When B20 MnSi is calculated with PET-OMat-S (machine-learned potential), the formation energy from the elements is -0.5 eV per atom. In experiments on it, the formation enthalpy is -60.7 kJ/mol (298 K).
We ran PET-OMAD-S (machine-learned potential) on AlSc₂InN₄ in No. 156 and found that its formation energy from the elements is -1.2 eV per atom.
We ran PBE+D3(BJ) on Al₃Ag in No. 12 (started as C2/m) (remark: doubtful: it includes the strain energy of another functional's geometry) and found that its formation energy from the elements is 0.0 eV per atom.
We ran DFT (PBE) on tetragonal TiPbO₃ and found that its formation energy from the elements is -2.3 eV per atom. In the lab, it shows a formation enthalpy of -286.5 kcal/mol (distorted CaTiO3 type, 298 K).
We ran MACE-MPA-0 (machine-learned potential) on spinel Al₂HgS₄ and found that its formation energy from the elements is -0.8 eV per atom.
When TiSi₃O₈ in No. 166 (R3m order with 12% unlike pairs) is calculated with DFT (PBEsol), the formation energy from the elements is -2.9 eV per atom.
We ran DFT (PBEsol) on Ga₄PAs₃ in No. 25 and found that its formation energy from the elements is -0.3 eV per atom.
We ran PBE+U on NiAg₂Na₃O₄ in No. 31 and found that its formation energy from the elements is -1.0 eV per atom.
We ran DFT (LDA) on Hf2ZrSiO8 in Pmm2 and found that its formation energy from the elements is -3.5 eV per atom.
When Ge₆SiO₈ in No. 186 is calculated with DFT (PBEsol), the formation energy from the elements is -1.5 eV per atom.
We ran PET-MAD-S 1.6 (machine-learned potential) on Si₄C in No. 74 and found that its formation energy from the elements is 0.5 eV per atom.
When SnTiPb₂O₆ in No. 123 is calculated with vdW-DF-cx (remark: doubtful: it includes the strain energy of another functional's geometry), the formation energy from the elements is -2.0 eV per atom.
When half-Heusler SnAuMg is calculated with DFT (r2SCAN), the formation energy from the elements is -0.5 eV per atom.
When AlInBN₃ in No. 156 is calculated with PET-OMat-S (machine-learned potential), the formation energy from the elements is -0.4 eV per atom.
We ran SevenNet-0 (machine-learned potential) on GaPNSb in No. 156 (remark: doubtful: it relaxed to a cell whose proportions differ from the given one's by over 8%) and found that its formation energy from the elements is 0.0 eV per atom.
We ran revPBE on HfZrCN in No. 123 (remark: doubtful: it includes the strain energy of another functional's geometry) and found that its formation energy from the elements is -1.3 eV per atom.
When BiLi₂SbO₆ in No. 83 is calculated with DFT (LDA), the formation energy from the elements is -1.5 eV per atom.
When Hg2STe in P-4m2 is calculated with DFT (r2SCAN), the formation energy from the elements is -0.2 eV per atom.
When TaNb₄C₂N₃ in No. 187 is calculated with MACE-MPA-0 (machine-learned potential), the formation energy from the elements is -0.7 eV per atom.
We ran DFT (PBE) on Pb2SSe in R-3m and found that its formation energy from the elements is -0.6 eV per atom.
When Al₃Ga₃N₄P₂ in No. 8 is calculated with PET-MAD-S 1.6 (machine-learned potential), the formation energy from the elements is -0.8 eV per atom.
We ran r2SCAN+rVV10 on SnZr₂SiO₈ in No. 47 (remark: doubtful: it includes the strain energy of another functional's geometry) and found that its formation energy from the elements is -2.9 eV per atom.
We ran DFT (PBEsol) on Be₃HgS₂Te₂ in No. 156 and found that its formation energy from the elements is -0.4 eV per atom.
We ran PW91 on MnZrSr₂O₆ in No. 123 (remark: not the ground state; doubtful: it includes the strain energy of another functional's geometry) and found that its formation energy from the elements is -2.9 eV per atom.